Crystal	System	Functional	Remark	Result
[Pd(C₃H₄N₂)(H₂O)₃]2+ cation in aqueous media	square planar, singlet, ligand bound by 1 ring N, protonated at ring N; ligand, in any protonation state: imidazole	ωB97M-V/SMD//B3LYP-D4 with no outer waters	-	Wiberg bond order of the Pd–N(ring) bond 0.50; smallest Pd–O(water) Wiberg bond index (WBI) 0.26; largest Pd–water Wiberg bond order 0.32
Ag at the Σ7 (111) twist grain boundary in fcc Cu	replacing Cu, 2.58 solute atoms per nm²	r2SCAN + Landauer transport	this method missed its lab check on pure metals' clean boundaries; the solute changed the boundary's structure; may not be converged	ΔRA relative to the clean boundary 0.016 fΩ m²; specific resistance (resistance × area) 0.120 fΩ m²; R̄ 11.8 %; Landauer conductance divided by cross-sectional area 0.9844 ×10¹⁵ S/m²